Calculated properties

crystal  functional  remark  E_form [eV atom⁻¹]
a-Mg–Si–O–N (25.3 at.% Mg, 17.6 at.% Si, 50.2 at.% O and 6.9 at.% N)  r²SCAN  a learned potential made the glass  -2.661
a-Si24.6Al6.3Y4.2O64.9  r²SCAN  a learned potential made the glass  -3.044
a-Si22.6Ta9.2O68.2  r²SCAN  a learned potential made the glass  -2.922
amorphous Sr50Si30Al20 oxide  r²SCAN  a learned potential made the glass  -3.181